| Crystal | System | Method | Remark | Net Rh growth per cycle (100 °C) [atoms/nm²] |
|---|---|---|---|---|
| thermal Rh ALD on Rh(111) using a CpRh(CO)2/NH3/H2 pulse sequence | doses: 10 Pa for 2 s then 100 Pa for 10 s then 100 Pa for 10 s, with 5 s purges | a mean-field microkinetic model on RPBE//rev-vdW-DF2 (worse than guessing on published processes) | this model missed its lab check; the model has no sink for the precursor's carbon, so any that stays limits growth; no growth of Rh, with solid C favoured; that may be false, as this functional puts deposition too far uphill; a gap in growth may be false, as a full layer can jam in the model | 0.00 |